Calculated properties

At the r2SCAN meta-GGA level, CsCu2BiCl6 [R-3] (-2% uniaxial strain along [0001]) shows a unit-cell parameter a of 6.931 angstrom, a c-axis lattice parameter of 23.90 angstrom, a ρ of 3.414 g cm⁻³, an average nearest-neighbor distance ⟨dNN⟩ of 2.397 angstrom, a shortest Cu nearest-neighbour distance of 2.220 angstrom and a maximum first-shell bond length around copper of 2.220 angstrom. According to r2SCAN meta-GGA, ordered K₀.₅Na₀.₅MgAs [No. 99] has a unit-cell parameter a of 4.477 angstrom, a c-axis lattice parameter of 7.474 angstrom, a ρ of 2.888 g cm⁻³ and an average nearest-neighbor distance ⟨dNN⟩ of 2.893 angstrom.